layered hexagonal (held flat) Al0.83Sc0.17N with La on 12.5% of the cation sites (stress-free, one quasi-random Al34Sc8La6N48 cell) was studied in r²SCAN+rVV10 (remark: not checked against measurements), where its lattice parameter a equals 3.511 Å and its cell length c equals 4.360 Å.

sphalerite-structure Al0.67Sc0.33N:(Mg,Ti) with 8.33 at.% Mg and 8.33 at.% Ti relative to all cations (fully relaxed Al24Sc16Ti4Mg4N48 supercell, one special quasi-random structure) was studied in PBEsol (remark: not checked against measurements), where its lattice parameter a equals 4.576 Å.